Calculated properties

When trigonal intermetallic MgAu2ZnIn (P3m1, #156) is calculated with r²SCAN, the density ρ is 10.21 g cm⁻³, the average nearest-neighbour interatomic distance is 2.679 Å, the cell parameter a is 4.547 Å, the cell length c is 5.437 Å and the average nearest-neighbor distance at the 11-coordinate In site is 3.024 Å.